Calculated properties

C15 Ru₂Pu, neutral Ru vacancy (VRu), 24-atom cell, Ru-rich by LDA (remark: doubtful: it includes the strain energy of another functional's geometry) -> formation enthalpy 1.3 eV
tetragonal BiAu₄Pd₃ (I4/mmm, #139), neutral Pd vacancy (VPd) (next to 8 Au and 4 Bi), 32-atom cell, from the pure elements by PBEsol -> formation enthalpy 0.4 eV
tetragonal CdCs₃Br₅ (I4/mcm, #140), neutral Cs vacancy (VCs) (11-fold site), 36-atom cell, from the pure elements by PET-OMat-S (machine-learned potential) -> formation enthalpy 3.7 eV
Mg2CdZnO4 (P4/mmm), neutral O vacancy (next to 4 Cd and 2 Zn), 32-atom cell, from the pure elements by SevenNet-l3i5 (machine-learned potential) -> formation enthalpy 2.5 eV
monoclinic CuLi₅O₄ (C2/m, #12), neutral Li vacancy (VLi) (site 2 of 3), 40-atom cell, from the pure elements by vdW-DF-cx (remark: doubtful: it includes the strain energy of another functional's geometry) -> formation enthalpy 3.8 eV
triclinic Sn₂PbS₃ (P-1, #2), neutral S vacancy (VS) (site 1 of 3), 36-atom cell, from the pure elements by LDA (remark: doubtful: it includes the strain energy of another functional's geometry) -> formation enthalpy 2.2 eV
rhombohedral Sn₂ZnFeO₆ (R3, #146), neutral Fe vacancy (VFe), 40-atom cell, from the pure elements by WC (remark: doubtful: it includes the strain energy of another functional's geometry) -> formation enthalpy 0.7 eV
monoclinic Cd₅Pb₃S₆Te₂ (Cm, #8), neutral Pb vacancy (VPb) (next to 1 S and 3 Te), 32-atom cell, from the pure elements by PBEsol -> formation enthalpy 1.2 eV
Ga4Al3P2As5 (Cm), neutral As-on-Ga antisite (site 4 of 4), 42-atom cell, from the pure elements by r²SCAN+D3(BJ)-ATM -> formation enthalpy 2.5 eV
rhombohedral CeC₃O₆H₃ (R3m, #160), neutral C self-interstitial (Cᵢ), 26-atom cell, from the pure elements by r2SCAN (remark: doubtful: it includes the strain energy of another functional's geometry) -> formation enthalpy 2.9 eV
orthorhombic SnTi₂Ba₃O₉ (Cmm2, #35), neutral O self-interstitial (Oᵢ), 30-atom cell, from the pure elements by SevenNet-l3i5 (machine-learned potential) -> formation enthalpy 1.4 eV
Ca3Pd7Ag2 (C2/m), neutral Ag vacancy, 36-atom cell, from the pure elements by AM05 (remark: doubtful: it includes the strain energy of another functional's geometry) -> formation enthalpy 1.2 eV
orthorhombic MoTiW₂Si₄ (Pmm2, #25), neutral Si vacancy (VSi) (next to 4 Mo, 6 Si and 2 W), 32-atom cell, from the pure elements by r2SCAN -> formation enthalpy 2.6 eV
rhombohedral ZnAgPt₂Sc₄ (R-3m, #166), neutral Zn vacancy (VZn), 32-atom cell, from the pure elements by r2SCAN -> formation enthalpy 0.8 eV
WMo3 (Pm-3n), neutral W-on-Mo antisite, 32-atom cell, W-rich by r²SCAN+SOC (remark: doubtful: it includes the strain energy of another functional's geometry) -> formation enthalpy 0.1 eV
triclinic In₇Rh₄Y₃ (P-1, #2), neutral Rh vacancy (VRh) (9-fold site), 28-atom cell, from the pure elements by r2SCAN -> formation enthalpy 1.0 eV
RuPt4Pd3 (I4/mmm), neutral Pd-on-Ru antisite, 32-atom cell, from the pure elements by r²SCAN+SOC (remark: doubtful: it includes the strain energy of another functional's geometry) -> formation enthalpy -0.4 eV
monoclinic Ga₂In₅P₃As₄ (Cm, #8), neutral In vacancy (VIn) (site 2 of 5), 42-atom cell, from the pure elements by AM05 (remark: doubtful: it includes the strain energy of another functional's geometry) -> formation enthalpy 3.1 eV
monoclinic bis(hydrazine)manganese(II) chloride (C2/m, #12), neutral Mn on the Cl site (MnCl), 30-atom cell, from the pure elements by SCAN+rVV10 (remark: doubtful: it includes the strain energy of another functional's geometry) -> formation enthalpy 6.8 eV
Mo₃Ta₂S₁₀, neutral S vacancy (VS) (site 1 of 5) in a sheet, 30-atom cell, from the pure elements by r²SCAN+D3(BJ)-ATM -> formation enthalpy 3.1 eV
ScRu2Ge2 (I4/mmm), neutral Ge interstitial, 25-atom cell, from the pure elements by LAK (remark: doubtful: it includes the strain energy of another functional's geometry) -> formation enthalpy 2.6 eV
rhombohedral Pb₂NaKBr₆ (R3, #146), neutral Br on the Pb site (BrPb) (site 2 of 2), 30-atom cell, from the pure elements by SevenNet-l3i5 (machine-learned potential) -> formation enthalpy 2.8 eV
tetragonal GaZnMn₂ (P4/mmm, #123), neutral Ga on the Mn site (GaMn), 32-atom cell, from the pure elements by MACE-MPA-0 (machine-learned potential) -> formation enthalpy 0.3 eV
tetragonal Cu₆MgSi₂ (P4/mmm, #123), neutral Mg self-interstitial (Mgᵢ), 36-atom cell, from the pure elements by MACE-MPA-0 (machine-learned potential) -> formation enthalpy 0.2 eV